According to PBEsol+SOC, hexagonal lithium monoboride (LiB) (P6_3/mmc) (constrained to the IrB lattice) has a frequency of the lowest Γ-point optical mode (negative values denote imaginary frequencies) of -399.6 cm-1.
At the r²SCAN level, orthorhombic SrB2Te4 (Cccm) shows a frequency of the lowest Γ-point optical mode (negative values denote imaginary frequencies) of 40.22 cm-1, a lattice thermal conductivity at 300 K, averaged over x, y and z of 2.819 W/(m·K) and a lattice thermal conductivity (κxx + κyy + κzz)/3 at 300 K with one isotope per element of 2.928 W/(m·K).
According to PET-OMAD-S (machine-learned potential), tetragonal AlIn2MgSr (I-4m2) has a frequency of the lowest Γ-point optical mode (negative values denote imaginary frequencies) of 59.39 cm-1.
According to PBEsol, orthorhombic PtIrW2 (Pmmm) has a frequency of the lowest Γ-point optical mode (negative values denote imaginary frequencies) of 110.3 cm-1, an EPC constant λ of 0.555 and an electronic mean free path ℓ at 300 K of 7.322 nm.
At the r²SCAN level, trigonal AlGa4InN6 (P3m1) shows a frequency of the lowest Γ-point optical mode (negative values denote imaginary frequencies) of 64.81 cm-1, a mean clamped-ion dielectric constant of 5.597 and a static refractive index n(0) averaged over directions of 2.366.
At the PBEsol level, chalcopyrite zinc silicon arsenide (I-42d) (at a pressure of 2 GPa) shows a frequency of the lowest Γ-point optical mode (negative values denote imaginary frequencies) of 69.01 cm-1.
According to r²SCAN, cubic HgNaRb2F6 (Fm-3m) (constrained to the Rb2NaZnF6 lattice) has a frequency of the lowest Γ-point optical mode (negative values denote imaginary frequencies) of -26.70 cm-1.
According to MACE-MPA-0 (machine-learned potential), orthorhombic TiW2Ta3 (Cmm2) has a frequency of the lowest Γ-point optical mode (negative values denote imaginary frequencies) of 16.83 cm-1.
At the PET-OMAD-S (machine-learned potential) level, orthorhombic Ni6VTa (Cmmm) (ε_[100] = +1%, uniaxial) shows a frequency of the lowest Γ-point optical mode (negative values denote imaginary frequencies) of 118.5 cm-1.
At the PBEsol level, ScNi2P2 (P-3m1) shows a frequency of the lowest Γ-point optical mode (negative values denote imaginary frequencies) of 146.1 cm-1, a phonon resistivity ρph perpendicular to c at T = 300 K of 23.70 μΩ-cm, a phonon-limited electrical resistivity ρc at 300 K of 26.77 μΩ-cm, an EPC constant λ of 0.443 and an electronic mean free path ℓ at 300 K of 5.077 nm.
At the HSE06 level, YTiRu2 (P4/mmm) shows a frequency of the lowest Γ-point optical mode (negative values denote imaginary frequencies) of 126.0 cm-1.
At the PBEsol level, tetragonal Co2LuGe2 (I4/mmm) (ε_[001] = +1.5%, uniaxial) shows a frequency of the lowest Γ-point optical mode (negative values denote imaginary frequencies) of 103.9 cm-1.